Computed values

- C substituting for Si near the SiO2/4H-SiC interfaces on the (0001) and (000-1) faces, model 3, 4.1 Å into the amorphous SiO2 from interface 1, the Si face, (0001), of 4H-SiC against SiO2, at a site bonded to 4 O: HSE06 hybrid DFT (remark: one site in one model; this method missed its lab check) isotropic O-17 hyperfine coupling of the atom with the most spin (charge state +1) -38.1 MHz
- Sc_Hf near the a-HfO2/a-SiO2 interface, 0.0 Å into the amorphous HfO2 from interface 2, at a site bonded to 7 O: HSE06 hybrid DFT (remark: one site in one model; this method missed its lab check) isotropic O-17 hyperfine coupling of the atom with the most spin (charge state 0) -39.1 MHz